Computed values

| Crystal | Symmetry | Case | Theory | Result |
|---|---|---|---|---|
| Li2NbOsO6 | R-3 | Bi substituting for Nb, 1 in 4 | DFT-PBEsol | ΔE_sub 6.3 eV |
| Sr2ZrRuO6 | I4/m | - | hybrid DFT (HSE06) | max. atomic spin moment m_s 1.510 μB |